Computed values

With RPBE on r2SCAN geometries, we obtain for substitutional P on the Ti site in amorphous Ti42C17N41 (sample mean, one value per site) (remark: not checked against measurements; a learned potential made the glass) a substitution energy relative to bulk P and bulk Ti of 3.56 eV.

With rev-vdW-DF2, we obtain for SiI2OC(CH3)(CHC(CH3)(O)) adsorbed on Si-terminated IrSi(011) (axes b < a < c) a d(O–Si) in the adsorbate of 1.65 angstrom and a longest intra-adsorbate Si-I bond length of 2.77 angstrom.

Calculations on YPd2Ga (Pnma) (DFT structure at the r2SCAN level, a axis longest and c shortest) with r2SCAN + Boltzmann transport with a constant mean free path (remark: this method missed its lab check) yield an ordinary Hall coefficient R0 at 295 K in a weak field parallel to a (negative for electron-like carriers) of 1.46 ×10⁻¹⁰ m³/C, a normal Hall coefficient at 295 K (low field along b, negative for n-type conduction) of 3.53 ×10⁻¹⁰ m³/C, an ordinary Hall coefficient R0 in the low-field limit (T = 295 K, H ∥ c, negative for electrons) of 3.79 ×10⁻¹⁰ m³/C and an ordinary Hall coefficient R0 in the weak-field limit at 295 K, averaged over directions (negative for electron-like carriers) of 2.93 ×10⁻¹⁰ m³/C.

Calculations on gaseous CF2Cl2 with PBE0-D3(BJ) yield an electric dipole moment of 0.43 D, an ε_HOMO of -9.46 eV, a computed ε_LUMO − ε_HOMO of 8.53 eV, a zero-point correction of 34.7 kJ/mol, a standard molar entropy S°_m(298 K) of 301 J/(mol K) and a harmonic wavenumber of the strongest infrared band of 902 cm⁻¹.

With PBEsol + Boltzmann transport with a constant relaxation time, we obtain for beta-WB (Cmcm) (crystal structure from r2SCAN, cell edges c, a, b in order of increasing length) (remark: the same calculation in r2SCAN missed its lab check on Hall coefficients for a constant mean free path) an ordinary Hall coefficient R0 at 295 K in a weak field parallel to a (negative for electron-like carriers) of -0.862 ×10⁻¹⁰ m³/C, a normal Hall coefficient at 295 K (low field along b, negative for n-type conduction) of -0.967 ×10⁻¹⁰ m³/C, an ordinary Hall coefficient R0 in the low-field limit (T = 295 K, H ∥ c, negative for electrons) of -2.02 ×10⁻¹⁰ m³/C and an ordinary Hall coefficient R0 in the weak-field limit at 295 K, averaged over directions (negative for electron-like carriers) of -1.28 ×10⁻¹⁰ m³/C.

Calculations on interstitial H in non-crystalline In-Zn oxide of metal ratio In:Zn = 1:1 (number of atoms: 162, sample index: 3, Fermi level: CBM, reference: ½H2) with DD-PBE0 (remark: a learned potential made the glass; not checked against measurements; includes a lasting rearrangement of the glass) yield a ΔEf of OH adjacent to two trapped electrons at its lowest-energy site (q = -1) of 0.50 eV.

Calculations on the gas-phase reaction NiCl2(PMe3)2 → NiCl2(PMe3) + PMe3 with CCSD(T)//PBE0-D3(BJ) (remark: a ground state's spin is unsure; a large T1 diagnostic) yield a bond strength as the dissociation enthalpy at T = 298 K of 171.2 kJ/mol.

With r2SCAN+rVV10, we obtain for a surface Ru atom (bonded to H, 6 Al and 4 Ru, and to Al of the adsorbate; 0.1 Å above the adsorbate-free surface's top heavy atom) beside reacted AlHMe2 (split into C2H6Al (on Ru) and H (on Ru)) on clean RuAl(110) surface (surface coverage 1.00 nm⁻²) (remark: other products may be lower) a ruthenium–hydrogen bond length of 1.77 angstrom, a smallest bond length d(Ru–Al) of 2.58 angstrom, a longest Ru–Al bond length of 2.63 angstrom, a lower end of the Ru–Ru bond-length range of 2.90 angstrom, a longest Ru-Ru bond distance of 3.09 angstrom and a distance from surface Ru to the bonded Al atom of the adsorbate of 2.46 angstrom.

Calculations on the reaction Ti(C6H6)* → Ti(cyclo[CCHCHCHCHCH])* + H* on Al-terminated Al3Ti(110) with r2SCAN+rVV10//rev-vdW-DF2 (remark: the same calculation in rev-vdW-DF2 missed its lab check) yield an activation energy from the adsorbed reactant of 1.86 eV.

With ωB97M-V//ωB97X-D3(BJ), we obtain for the gas-phase dissociation CH2=CF⁺ → C2HF⁺ + H (parent molecule: 1-fluorovinyl radical) (remark: not checked against measurements) an energy of dissociation at 0 K of 4.51 eV.

Calculations on the H-transfer step from adsorbed C2H4 to the Mo(321) surface, C2H4* → CH2CH* + H* with harmonic transition-state theory on rev-vdW-DF2 (remark: this method missed its lab check on barriers) yield a log10 of the forward rate constant in s⁻¹ at 200 °C of 8.7, a log10 of the forward rate constant in s⁻¹ at 300 °C of 9.5, a log10 of the forward rate constant in s⁻¹ at 400 °C of 10.1, a log10 of the reverse rate coefficient in s⁻¹ per surface site at 300 °C, for unit coverages of the reacting species of 4.1 and a log10 of the probability of reaction per surface impingement from the gas at 300 °C of 0.0.

Calculations on the reaction [C4H7O2]* + HfCp(NMe2)3 → NMe2* + [C4H7O2]Hf(C5H5)(NMe2)2 (HfCp(NMe2)3 = (cyclopentadienyl)tris(dimethylamido)hafnium) at a full inhibitor layer of butanoic acid (bound by nPrCOOH + OH* → C4H7O2* + H2O; 3.4 per nm²), less one molecule per cell, on amorphous SiO2 with 4.1 OH/nm² (lateral cell area: 1.45 nm²) with r2SCAN+rVV10 (remark: not checked against measurements; one patch of a glass that a learned potential made; the separated products may be too high; the slab has a lower form) yield a ΔEr for non-interacting reactants going to non-interacting products of -0.49 eV.

With r2SCAN+rVV10//rev-vdW-DF2, we obtain for atomic titanium on Al-terminated gamma-TiAl(110) (simulation cell of 1.37 nm² in the surface plane) (remark: not checked against measurements; the slab's lower magnetic state isn't used) an average formation energy per adsorbate at a coverage of 17.5 nm⁻², relative to bulk Ti of 0.12 eV and an average formation energy per adsorbate at a coverage of 19.0 nm⁻², relative to bulk Ti of 0.15 eV.

Calculations on the conversion of H2O2 and Si(GeH3)(SiH3)2(SiH2OH) to H2O and Si(GeH3)(SiH3)2(OSiH2OH) in an aqueous medium (pure water as a continuum only, non-dissociated solutes at 1 mol/L) with r2SCAN-D4/SMD//B3LYP-D4 (remark: checked against only a few measurements) yield a ΔG at 25 °C of -486.1 kJ/mol.

With r2SCAN+rVV10, we obtain for anatase TiO2 with 2 Y for Ti and 1 Mo for Ti in 8 formula units (lowest arrangement found, stress-free, space group P1, the ideal anatase cell's axes a ≤ b) (remark: not checked against measurements; the anatase cell is partly reconstructed) a lattice parameter a of 3.720 angstrom, a b of 3.829 angstrom, a c lattice parameter of 10.612 angstrom, a formula-unit volume of 37.12 Å^3 and a maximum deviation from 90° of the angles between lattice vectors of 10.3 degrees.

Calculations on an O vacancy (charge +1; the missing O was bonded to 1 In, 1 Ga and 1 Zn; nearest metals Ga at 1.6 Å, Zn at 1.7 Å, In at 2.3 Å, Zn at 3.4 Å and In at 3.5 Å) in amorphous InGaZnO_x (In/Ga/Zn molar ratio 5/1/3) with HSE06 hybrid DFT (remark: not checked against measurements; a learned potential made the glass; it may ionize in a larger cell) yield a ΔE vs. the mean of the q+1 and q−1 charge states (state q never stable if ΔE > 0) of 0.73 eV.

Calculations on Ag segregated at the fcc Cu Σ5 (310)[001] symmetric tilt GB (taking the place of copper atoms, 4.95 solute atoms per square nanometre) with LAK + Landauer transport (remark: the same calculation in r2SCAN missed its lab check on pure metals' clean boundaries) yield an additional specific resistance due to the solute of 0.041 fΩ m², a RA of 0.198 fΩ m², an electron reflection coefficient R (mean) of 18.4 % and a Landauer–Büttiker conductance per unit area of 0.9313 ×10¹⁵ S/m².

With PBE0-D3(BJ), we obtain for the gas-phase reaction InHF2 → InF2 + H a reactant In-H distance to the leaving group of 1.682 angstrom, a total Wiberg-Mayer bond index to the leaving ligand of 0.91, a relaxed force constant of the dissociating bond of 217 N/m, a QTAIM charge of the leaving ligand in the reactant of -0.24 e and an electronic dissociation energy to unrelaxed fragments of 290 kJ/mol.

With RPBE on r2SCAN geometries, we obtain for one impact of a neutral 15 eV He atom on bare W(100) (incident along the normal, on a line that passes 1.41 Å from W at the top and 1.74 Å from W at the top, slab at 0 K, at the moment of the greatest force on the projectile) (remark: not checked against measurements; one trajectory, not a mean) a potential energy relative to the slab at rest and the projectile at infinity of 14.98 eV.

Calculations on the aqueous oxidation of the Si-H bond of Si(NH2)3-H (a cluster model of hydrogen-rich nitride or polysilazane) by HO2⁻ (3 further explicit waters, etchant at 1 mol/L, multistep oxidation) with r2SCAN-D4/SMD//B3LYP-D4 (remark: this method missed its lab check) yield a free energy of activation ΔG_act (25 °C, max. rise from reactants or any prior minimum) of 45.2 kJ/mol and a decadic logarithm of the Eyring–Polanyi rate per bond in s⁻¹ at 25 °C with etchant at 1 mol dm⁻³ of 4.9.

Calculations on breakdown of CH3C(C)C(CC)CHCHCC already adsorbed on ruthenium (0001) into CCCHCHCCC* and CH3CC* with optB88-vdW//rev-vdW-DF2 (remark: the same calculation in rev-vdW-DF2 missed its lab check) yield an activation energy from the adsorbed reactant of 0.99 eV.

Calculations on an O atom (neighbours Ga at 2.01 Å (which has 5 O), In at 2.20 Å (5 O), In at 2.20 Å (5 O), In at 2.27 Å (5 O)) in amorphous InGaZnO_x (In/Ga/Zn molar ratio 3/1/1) (sample 3, generated by quenching, no defect introduced, smeared by 1 eV, energy axis anchored to the peak position measured for ZnO) with r2SCAN with a full core hole (remark: not checked against measurements; a learned potential made the glass) yield an O K-edge XAS peak cross-section (1st of 3 peaks) of 1.01 Mb, a X-ray absorption cross-section σ at the 2nd of 3 O K-edge peaks of 0.71 Mb and an O K-edge XANES peak cross-section (peak 3 of 3) of 0.43 Mb.

Calculations on the gas-phase reaction Bi(NEtMe)3 + H2O → Bi(NEtMe)2(OH) + HNEtMe with transition-state theory on ωB97M-V//PBE0-D3(BJ) (remark: not checked against measurements; the barrier from the reactants' complex may be much higher) yield a log10 of the pseudo-first-order rate constant in s⁻¹ at 100 Pa of co-reactant and 200 °C of 1.7, a log10 of the pseudo-first-order rate constant in s⁻¹ at 100 Pa of co-reactant and 300 °C of 1.8 and a log10 of the pseudo-first-order rate constant in s⁻¹ at 100 Pa of co-reactant and 400 °C of 1.9.

With ωB97M-V without VV10//ωB97X-D3(BJ), we obtain for gaseous Ru(OAc)3 (name: tris(acetato)ruthenium) a μ of 0.14 D.

Calculations on aqueous-phase oxidative attack of H2O2 on the Ge–Ge bond of a GeH(GeH3)(OH)-GeH3 cluster representing germanium (explicit solvation by 3 further H2O, 1 mol/L etchant, a pathway other than the lowest identified, oxidation proceeding in one step) with ωB97M-V/SMD//B3LYP-D4 (remark: this method missed its lab check; probably too high, as this functional overestimates saddles with a long O-O bond; ωB97M-V's barriers for Ge and SiGe are far above those from measured etch rates) yield a free energy of activation ΔG_act (25 °C, max. rise from reactants or any prior minimum) of 163.9 kJ/mol.

Calculations on gaseous SiCl2(py) (name: dichloro(pyridine)silicon) with ωB97M-V//ωB97X-D3(BJ) yield a C(2p) character of the attached electron's orbital at the anion's equilibrium geometry of 74 %, a N(2p) character of the attached electron's orbital at the anion's equilibrium geometry of 21 % and a root-mean-square orbital radius r_rms of the excess electron (relaxed anion) of 2.0 angstrom.

Calculations on an O atom (bonded to 4 Zn; 2.90 Å from the defect) at an O vacancy holding two H (charge 0; as two H on metals; the missing O was bonded to 3 In and 1 Zn; nearest metals In at 2.1 Å, In at 2.3 Å, Zn at 2.3 Å, In at 2.4 Å and Zn at 2.9 Å) in amorphous-phase InGaZnO4 with r2SCAN meta-GGA (remark: such values missed their lab check; a learned potential made the glass; includes a lasting rearrangement of the glass) yield a ¹⁷O NMR quadrupolar coupling parameter C_Q of 2.89 MHz and a ηQ of 0.46.

With HSE06 hybrid DFT, we obtain for Fe on Mg's site in MgO (Fm-3m) (in its lowest form at each charge) (remark: not checked against measurements) a trap level Et − Ev (+/0) of 2.99 eV, a pressure coefficient of the (+1/0) transition level relative to the valence band maximum of 9 meV/GPa and a pressure coefficient of the depth of the (+1/0) charge transition level below the conduction band edge of 55 meV/GPa.

Calculations on OH⁻-induced Si–O bond scission in Si(CH3)3–OSiH3 (low-k OSG cluster model) in aqueous solution (3 extra explicit H2O, [etchant] = 1 M, associative pathway) with ωB97M-V/C-PCM//B3LYP-D4 (remark: this method missed its lab check; the change with temperature is unreliable) yield a decadic logarithm of the Eyring–Polanyi rate per bond in s⁻¹ at 80 °C with etchant at 1 mol dm⁻³ of 1.0.

With r2SCAN+rVV10, we obtain for the reaction SiH4(g) → SiH3* + H* (dissociative adsorption; SiH3 goes to the Ge atom and H to the Sn atom) at the two atoms of one dimer (bare Ge and bare Sn) on otherwise hydrogen-terminated Ge(001) 2x1 surface (2.56 nm² slab cell) a zero-point correction to Ea from the adsorbed state of -0.12 eV, a zero-point vibrational contribution to the energy of the activated complex, relative to the separated reactants of -0.09 eV, a ZPE shift of the initial-state adsorption energy (before reaction) of 0.03 eV and a zero-point vibrational energy (ZPVE) correction to the reaction energy of the product relative to the separated reactants of 0.01 eV.

Calculations on an O vacancy with added H near the interface of amorphous Al2O3 on amorphous InGaZnO4 (5.1 Å into the amorphous Al2O3 from interface 2) with HSE06 hybrid DFT (remark: one site in one model; includes a wider rearrangement of the stack; a lower structure may be missing; the passivant doesn't stay bonded at the defect; its depth differs with its charge; not checked against measurements) yield a binding energy (positive if bound) relative to interstitial H 5.2 Å into the amorphous Al2O3, Fermi level at the VBM of amorphous InGaZnO4 of -0.11 eV, a binding energy (positive if bound) relative to interstitial H 5.2 Å into the amorphous Al2O3, Fermi level at mid-gap of amorphous InGaZnO4 of -0.11 eV and a H dissociation energy to interstitial H 5.2 Å into a-Al2O3, EF at the CBM of a-InGaZnO4 of -0.11 eV.

With RPBE//rev-vdW-DF2, we obtain for Ta(NH2)F3/ε-TaN(10-11) (N-terminated surface) (remark: the same calculation in rev-vdW-DF2 missed its lab check) an E_f (vs. Ta(s), HF(g), NH3(g), H2(g)) of -5.86 eV.